Task: estimate the DFT (r2SCAN) result for Ga hopping between interstitial positions in cobalt disilicide (CoSi2) (space group Fm-3m).
Answer: Bader charge on Ga in the most stable configuration -0.29 e, Ga magnetic moment in the lowest-energy configuration 0 Bohr magnetons, relaxation volume in the lowest-energy state 13.2 Å3, shortest Ga–Co interatomic distance in the most stable configuration 2.44 Å and shortest Ga–Si interatomic distance in the most stable configuration 2.46 Å